[r2SCAN] non-crystalline InGaZnO4 formed by cooling at 3 kelvin per picosecond, O atom (neighbours Ga at 1.85 Å (which has 4 O), Ga at 2.04 Å (5 O), Ga at 2.19 Å (5 O), In at 2.19 Å (7 O)), melt-quench model no. 7, without defects (remark: not checked against measurements; a learned potential made the glass): initial-state O 1s binding-energy shift (relative to its element's mean in the defect-free film) = -0.24 eV